Computed values

Compound, Symmetry, Case, Theory, Remark, Result
Mg2ZnTe3, Cc, "I substituting for Te (site 2 of 3), 16.7% I", PBEsol+D3(BJ), -, calculated widest gap in the density of states around EF 1.207 eV; calculated occupied-unoccupied gap 0.000 eV
MgZrPtPd, "F-43m, cubic", "neutral antisite Pd on the Pt sublattice, vs. pure elements, 32 atoms/cell", PBEsol, -, formation energy 0.60 eV
HfAu2Al, P63/mmc, -, PBEsol, -, "near-Fermi-level density of states (DOS, window half-width ≈ 0.2 eV) 0.433 states/eV per atom; arithmetic mean of the Voigt and Reuss shear moduli 55.99 GPa; aggregate Young's modulus Y (VRH) 150.2 GPa; elastic stiffness coefficient c11 229.3 GPa; elastic stiffness coefficient c12 132.6 GPa; elastic stiffness coefficient c13 111.2 GPa"
W2FeB2, P4/mbm, -, SevenNet-l3i5 (machine-learned potential), -, ΔHf -0.40 eV/atom
SnAt2, "P6_3mc, hexagonal", -, LDA, -, calculated smallest direct gap 1.041 eV
Ca2Mg3Y, "P4/mmm, tetragonal", "Cd-on-Mg substitution (14-fold site), 1/12 substitution", AM05, -, "near-Fermi-level density of states (DOS, window half-width ≈ 0.4 eV) 0.924 states/eV per atom"
Mg5YPt, Cmcm, "Cu substituting for Pt, 1 in 6", PBEsol, -, substitution energy E_sub 2.06 eV
AlB2-type HfB2, -, "(11-20) face, 7.8 Å thick film", PBEsol, -, surface energy γ 3.99 J m-2
TiNb5CoNi5, "Imm2, orthorhombic", -, r2SCAN, -, density ρ 8.557 g/cc; mean nearest-neighbour (NN) spacing 2.502 Å; length of lattice vector a 4.240 Å; unit cell dimension b 12.07 Å; c 6.557 Å; average distance between Co and its 13 nearest neighbours 2.726 Å
Ti7C2N5, C2/m, -, r2SCAN, -, ΔHf -1.73 eV/atom
SrAuCuSi2, I-4m2, "(100) surface, 8.5 Å film", vdW-DF3-opt2, doubtful: it includes the strain energy of another functional's geometry, surface energy γ 1.16 J m-2
CoPt6Ni5, "P4/mmm, tetragonal", -, PBEsol, -, "near-Fermi-level density of states (DOS, window half-width ≈ 0.4 eV) 1.420 states/eV per atom; electron spin polarization in an energy window around EF -40.34 %; largest atomic spin magnetic moment 1.974 μ_B"